Computed values

According to PBE, the (100) surface of TiVCo2Si2 in Pmn21 (3.6 Å film) has a work function of 4.57 eV.

According to PBE, a 2D slab of Ta3Se4S2 has a work function of 4.77 eV.

According to LDA, a 2D slab of HfVTe4 in No. 10 (1 ML) has a work function of 5.00 eV.

According to PBEsol, the (100) surface plane of PdNiInSb in No. 31 (thickness t = 7.3 Å) has a work function of 4.51 eV.

At the r2SCAN level, the (110) surface plane of Ru3Ni in No. 36 (thickness t = 9.0 Å) shows a work function of 4.78 eV.

According to PBE, the (010) surface plane of HfMo in No. 65 (thickness t = 14.7 Å) has a work function of 4.01 eV.

According to optB88-vdW, the (100) surface plane of SnSi2CGe2 in No. 44 (thickness t = 5.4 Å) has a work function of 4.75 eV.

At the LDA level, a (10-10) surface slab of NiCdSn2 (thickness: approx. 7 Å, indexing: ordered cell, substitution: Pb for outermost Sn) shows a work function of 4.21 eV.